Task: estimate the DFT-PBEsol result for Si substituting for Al (next to 6 Al and 6 Ta) in TiTa5Al2C4 (P3m1) (1 in 8).
Answer: mean density of states in a window of roughly ±0.4 eV centred on EF 0.286 states/eV per atom

Task: estimate the optB86b-vdW result for Zr-site Hf (14-fold site) in monoclinic PdRu5Zr6 (C2/m, monoclinic) (1 out of 12).
Answer: mean density of states in a window of roughly ±0.4 eV centred on EF 0.579 states/eV per atom

Task: estimate the hybrid DFT (HSE06) result for Ca-site Hf (15-fold site) in triclinic Ga3Cu8Ca3 (P-1, triclinic) (1 out of 6).
Answer: mean density of states in a window of roughly ±0.4 eV centred on EF 0.344 states/eV per atom

Task: estimate the DFT (r2SCAN) result for a neutral Au-on-Y antisite defect (4-fold site) in orthorhombic AuRh2Y5 (Fmmm, orthorhombic) (32-atom supercell).
Answer: mean density of states in a window of roughly ±0.4 eV centred on EF 0.778 states/eV per atom

Task: estimate the TM result for monoclinic Ga2CoMg (P21/c, monoclinic).
Answer: mean density of states in a window of roughly ±0.4 eV centred on EF 0.385 states/eV per atom

Task: estimate the DFT (r2SCAN) result for Al-site Zn (next to 6 Al, 4 Co and 4 Cu) in tetragonal Al4Cu2CoRu (P4mm, tetragonal) (1 out of 16).
Answer: mean density of states in a window of roughly ±0.4 eV centred on EF 0.297 states/eV per atom, spin polarisation of the electronic states near the Fermi level -1.06 %, M_tot per cell 1.688 Bohr magnetons and largest on-site spin moment 0.644 Bohr magnetons

Q: What does r2SCAN+rVV10 give for a neutral Cr monovacancy in tetragonal CrTi2CN2 (I4mm, tetragonal) (30-atom supercell) (remark: not the ground state)?
A: The mean density of states in a window of roughly ±0.4 eV centred on EF is 0.176 states/eV per atom, the spin polarisation of the electronic states near the Fermi level is -5.64 %, the M_tot per cell is 10.94 Bohr magnetons and the largest on-site spin moment is 2.348 Bohr magnetons.

Task: estimate the DFT-PBEsol result for Pb substituting for Nb in Nb2GaC MAX phase (P63/mmc) (1 in 16).
Answer: mean density of states in a window of roughly ±0.4 eV centred on EF 0.433 states/eV per atom

Task: estimate the DFT (r2SCAN) result for a neutral native Pd interstitial in monoclinic Sn2Au2Pd (C2/c, monoclinic) (30-atom supercell).
Answer: mean density of states in a window of roughly ±0.4 eV centred on EF 0.340 states/eV per atom

Q: What does r2SCAN+SOC give for Al-site Cd (next to 3 Al, 2 Ni and 3 Pt) in trigonal Al4Cu2Ni3Pt (P3m1, trigonal) (1 out of 16)?
A: The mean density of states in a window of roughly ±0.4 eV centred on EF is 0.473 states/eV per atom.

Q: What does DFT-PBEsol give for Hf2Ta2C3 (P-1) (remark: doubtful: it relaxed to a cell whose proportions differ from the given one's by over 8%)?
A: The mean density of states in a window of roughly ±0.4 eV centred on EF is 0.282 states/eV per atom.

Q: What does HSEsol give for Hg-site Ga in trigonal HgGeTe (P3m1, trigonal) (25% Ga-doped)?
A: The mean density of states in a window of roughly ±0.4 eV centred on EF is 0.288 states/eV per atom.

Task: estimate the DFT (r2SCAN) result for a neutral Si-on-Pd antisite defect in monoclinic PdTi2Si2 (C2/m, monoclinic) (30-atom supercell).
Answer: mean density of states in a window of roughly ±0.4 eV centred on EF 0.548 states/eV per atom

Task: estimate the DFT (r2SCAN) result for a neutral Ga-on-Ca antisite defect in tetragonal Ga4InCu3Ca2 (P-4m2, tetragonal) (30-atom supercell).
Answer: mean density of states in a window of roughly ±0.4 eV centred on EF 0.396 states/eV per atom

Task: estimate the hybrid DFT (HSE06) result for Pt-site Zn (site 2 of 4) in tetragonal Pt9NbZr2 (P4/mmm, tetragonal) (1 out of 18) (remark: doubtful: the average over energy may be far from the value at the Fermi level itself, and can even change the other way).
Answer: mean density of states in a window of roughly ±0.4 eV centred on EF 0.590 states/eV per atom

Task: estimate the hybrid DFT (HSE06) result for Sc8Ta (I4/mmm).
Answer: mean density of states in a window of roughly ±0.4 eV centred on EF 0.972 states/eV per atom

Task: estimate the r2SCAN+SOC result for Nb substituting for Hf in Hf2Ge (I4/mcm) (1 in 16).
Answer: mean density of states in a window of roughly ±0.4 eV centred on EF 0.378 states/eV per atom

Task: estimate the TM result for tetragonal Co4V27Ti (I4/mmm, tetragonal).
Answer: mean density of states in a window of roughly ±0.4 eV centred on EF 1.351 states/eV per atom

Task: estimate the HSE12s result for a neutral Pd-on-Zn antisite defect (site 2 of 3) in tetragonal ordered Mg0.25Zn0.75Pd (P4/mmm, tetragonal) (32-atom supercell).
Answer: mean density of states in a window of roughly ±0.4 eV centred on EF 0.179 states/eV per atom

Q: What does DFT-PBEsol give for a neutral Y monovacancy in tetragonal CoRuY2Si2 (P-4m2, tetragonal) (24-atom supercell)?
A: The mean density of states in a window of roughly ±0.4 eV centred on EF is 0.629 states/eV per atom.

Q: What does BEEF-vdW give for neutral H in an interstitial position in trigonal MoTa5N6 (P31m, trigonal) (36-atom supercell)?
A: The mean density of states in a window of roughly ±0.4 eV centred on EF is 0.369 states/eV per atom.

Q: What does rev-vdW-DF2 give for Ta2Pt2Se5Te3 (P3m1)?
A: The mean density of states in a window of roughly ±0.4 eV centred on EF is 0.418 states/eV per atom.

Q: What does hybrid DFT (HSE06) give for Cu3Au-type Cu3Pt?
A: The mean density of states in a window of roughly ±0.4 eV centred on EF is 0.284 states/eV per atom.

Task: estimate the MS1 result for Hf substituting for Y (next to 2 Al and 6 Zn) in Y4Zn3Al (Pmmm) (1 in 16).
Answer: mean density of states in a window of roughly ±0.4 eV centred on EF 0.696 states/eV per atom